According to DFT (r2SCAN), Hf on Mo's site in a stack of monoclinic HfO2(010) between Mo(110) electrodes with 5.6 more O per nm² (interface 1, electrode-side interfacial plane, coordination 9 Mo + 2 O, 9.4×10^13 cm^-2) (remark: one site in one model) has a closest-neighbor bond length of the Hf atom, to O of 2.120 Å and a Bader charge of the Hf atom of 1.67 e.

According to r2SCAN+rVV10, ZnEt2 adsorbed on AlN(0001), with three F for every four top Al atoms (coverage 1.00 per nm², reacted: split into ZnC2H5 (on F) and C2H5 (on Al), 1 Zn-C bond opened) (remark: not checked against measurements; the slab has an unscreened polarization field; other products may be lower) has an E_ads for reactive adsorption from the gas phase (negative if exothermic) of -3.19 eV.

According to transition-state theory on HSE06-D3(BJ)//r2SCAN+rVV10, the etch step (*Si)GeF3 → *SiF + GeF2(g) (GeF2 leaving) on Si(111):H (1 H per top Si) (1.15 nm² surface cell) (remark: r2SCAN+rVV10 missed its lab check on barriers) has a lg(k/s⁻¹) for surmounting the energy barrier at 25 °C of -8.3, a lg(k/s⁻¹) for surmounting the energy barrier at 250 °C of 0.9 and a lg(k/s⁻¹) for surmounting the energy barrier at 600 °C of 5.8.

At the optB88-vdW on rev-vdW-DF2 geometries level, an ordered monolayer of the thiol C8H18S (R-SH → RS* + ½ H2, R = octyl) on clean (110) facet of RuAl (remark: not checked against measurements; r2SCAN+rVV10's magnetism here may be an artefact; a small difference, which magnifies errors) shows a reaction energy ΔEr per molecule inserted into the monolayer (from 3.19 to 3.99 molecules/nm², negative if downhill) of -3.1 eV and a reaction energy ΔEr per molecule inserted into the monolayer (from 3.99 to 5.32 molecules/nm², negative if downhill) of -2.2 eV.

According to DFT (r2SCAN), CuLaP2S6 monolayer, CuInP2S6 structure type (PE phase, fixed FE cell) (remark: not checked against measurements) has an E − E_polar of 290.37 meV per 10-atom cell.

According to r2SCAN+rVV10, reconstructed amorphous Si3N4 containing F and NH, after uptake of 6.9 HF per nm² (1.16 nm² surface cell) (remark: a rebuilt layer, which a real surface needn't reach; one patch of a glass that a learned potential made) has an average Bader charge, before surface modification, on surface Si atoms that receive 1 added F of 3.23 e, a post-modification mean Bader charge of surface Si bound to 1 added F of 3.28 e, a mean d(Si–N) of intact back bonds, pre-modification, surface Si receiving 1 added F of 1.716 Å and a ⟨d(Si–N)⟩ of the intact back bonds after modification for surface Si bonded to 1 of the added F atoms of 1.712 Å.

At the optB88-vdW//rev-vdW-DF2 level, the reaction Ni(EtCp)2* → Ni(cyclo[C(CHCH3)CHCHCHCH])(EtCp)* + H* on Al/Ni-terminated NiAl(110) precovered with 7.3 CH3 per nm² (1.64 nm² cell) (remark: the same calculation in rev-vdW-DF2 missed its lab check on clean surfaces' barriers) shows an activation energy (Ea) relative to the adsorbed reactant state of 1.14 eV, an ETS − E(gas-phase reactant) of 0.18 eV and a difference in gas-referenced transition-state energy between the covered and clean surfaces (covered − clean) of 0.36 eV.

According to DFT (r2SCAN), the vacancy-boron pair (V_{Si}–B_{Si}) in zinc-blende Si0.5Ge0.5 (space group F-43m, No. 216) (ordered alloy, total magnetic moment 1 μB for q = 0 and 2 μB for q = -1) (remark: the spin is unsure) has a mass-weighted displacement ΔQ between charge states 0 and -1 of 1.77 amu^½ Å and a maximum displacement of any atom between the q = 0 and q = -1 geometries of 0.11 Å.